Calculated properties

MgMn2F6 in R-3, (10-11) face, t_film = 9.2 Å; HSE06; electron affinity χ: 2.54 eV
Zr2Ti3CrN6 in Amm2, neutral missing nitrogen atom (site 5 of 6), 24 atoms per supercell; HSE06; DOS near E_F (about ±0.4 eV): 0.269 states/eV per atom; spin polarization near the Fermi level: -10.26 %; net magnetic moment of the simulation cell (spin only): 6.594 μ_B; maximum local spin moment: 3.035 μ_B
Ta2Mo3 in R-3m, neutral tantalum-on-molybdenum antisite defect (next to 4 Mo and 4 Ta), tantalum-rich, 35 atoms/cell; r2SCAN+SOC (remark: doubtful: it includes the strain energy of another functional's geometry); formation enthalpy: -0.30 eV
ordered In0.75Ga0.25Se in P3m1; LDA; calculated E_LUMO − E_HOMO: 0.160 eV
UCuBi2 in P4/nmm; mTASK (remark: not the ground state); total magnetic moment per atom: 0.68 μ_B/atom
H2P2ZrO6, substitutional fluorine on the oxygen site in a sheet, on 1 of 18 sublattice sites; HISS (remark: doubtful); ionization potential: 2.46 eV
Cd2Hg3S3Se2 in Imm2, neutral missing selenium atom (site 1 of 2), vs. pure elements, 30 atoms/cell; r2SCAN+rVV10; formation enthalpy: 1.92 eV
W2IrRh in I4/mmm, (100) surface, 5.8 Å film; HSE06; DOS near E_F (about ±0.2 eV): 0.698 states/eV per atom
RbO3 in P21/c; PBEsol; shortest interatomic distance: 1.339 Å
Ca2NbNi3As4 in C222; r2SCAN+SOC; DOS near E_F (about ±0.4 eV): 0.468 states/eV per atom
VPd3, (111) film, about 11 Å thick, with nickel in place of the outermost palladium; PBEsol; average nearest-neighbor distance: 2.498 Å; thickness between the outermost atoms: 8.487 Å; separation between a replacement atom and the closest atom in the rest of the thin film: 2.318 Å
MoCo8 in I4/mmm, (101) face, t_film = 12.7 Å; PBEsol (remark: doubtful); average nearest-neighbor distance: 2.392 Å; z_max − z_min of the slab's atomic positions: 11.37 Å; shortest interatomic distance: 2.330 Å
Cs3SO4F in P-43m, neutral interstitial hydrogen atom, 36 atoms per supercell; optPBE-vdW; calculated E_LUMO − E_HOMO: 2.266 eV
Ca2Mg3Ag in P63/mmc, (10-10) surface, 10.5 Å film; LDA (remark: doubtful: it includes the strain energy of another functional's geometry); surface energy per unit area: 0.74 J m-2
Ti2Se3 in R-3c, (10-11) face, t_film = 10.3 Å; MACE-MPA-0 (machine-learned potential); surface energy per unit area: 0.65 J m-2
Sc2Al3Ge2, (100) film, approximately 10 Å thick, indexed in the unit cell of the ordered structure; HSE06; DOS near E_F (about ±0.2 eV): 0.452 states/eV per atom